Simulation summary

crystal & space group & method & density of states at the Fermi level [per eV per atom] \\
\hline
tetragonal La$_{2}$EuSi$_{2}$ & P4/mbm, tetragonal & r2SCAN meta-GGA & 0.68 \\
tetragonal DyZrSb & I4/mmm, tetragonal & r2SCAN+rVV10 & 0.90 \\
monoclinic K$_{3}$Pu$_{2}$HfSe$_{6}$ & C2/m, monoclinic & r2SCAN+rVV10 & 0.58 \\
orthorhombic CuZnGa & Pnma, orthorhombic & r2SCAN meta-GGA & 0.27 \\
cubic VAl$_{10}$ & Fd$\bar{3}$m, cubic & r2SCAN meta-GGA & 0.40 \\
Fr2TaPo3O12 & R-3m & r2SCAN meta-GGA & 0.18 \\
V2Ni & P42/mnm & r2SCAN meta-GGA & 1.03 \\
orthorhombic Ni$_{6}$B$_{2}$As & Immm, orthorhombic & r2SCAN meta-GGA & 0.54 \\